Computed values

Q: What does HISS give for the (11-20) face of NiF3 (space group R-3) (9.6 Å film)?
A: The electron affinity is 8.69 eV.

Task: estimate the AM05 result for the (100) face of ordered Mg0.2Cd0.8S0.6Te0.4 (space group I-4m2) (8.6 Å film).
Answer: electron affinity 3.87 eV

Q: What does hybrid DFT (HSE06) give for the (010) face of SrCa5O6 (space group C2/m) (5.1 Å film)?
A: The electron affinity is 1.62 eV.

Task: estimate the DFT-PBEsol result for the (100) face of YScInN3 (space group P4/nmm) (6.6 Å film).
Answer: electron affinity 3.30 eV

Task: estimate the DFT (r2SCAN) result for a 2D sheet of ordered In0.25Ga0.75Se0.875S0.125.
Answer: electron affinity 3.82 eV

Task: estimate the hybrid DFT (HSE06) result for the (110) face of LaCuO3 (space group Pbcm) (7.6 Å film).
Answer: electron affinity 3.10 eV

Task: estimate the DFT (r2SCAN) result for the (11-20) face of ordered In0.25Al0.75As0.75Sb0.25 (space group P3m1) (8.3 Å film).
Answer: electron affinity 3.68 eV

Task: estimate the r²SCAN+D3(BJ)-ATM result for the (010) surface of ZnSiO3 (space group Pnc2) (10.8 Å film).
Answer: electron affinity 3.52 eV